{"compound": "monoclinic HfO2", "system": "Lu_Hf, M_tot = 1 μ_B at q = 0, M_tot = 0 μ_B at q = -1", "method": "HISS + one-dimensional multiphonon theory with HSE06 coupling", "remark": "the same atoms are lower as another defect; the host also self-traps holes; from an extrapolated curve; near or past the s-wave limit, so it only shows fast capture; such values missed their lab check badly, and real capture can be far faster", "σp(T = 300 K) for direct multiphonon capture of a hole at a defect of charge -1 [cm²]": 1.4e-12}
{"compound": "4H-SiC", "system": "B_i, M_tot = 1 μ_B at q = 0, M_tot = 0 μ_B at q = -1", "method": "r²SCAN + one-dimensional multiphonon theory with HSE06 coupling", "remark": "one charge is never the lowest (negative U); other routes probably dominate; such values missed their lab check badly, and real capture can be far faster", "σp(T = 300 K) for direct multiphonon capture of a hole at a defect of charge -1 [cm²]": 8.8e-20}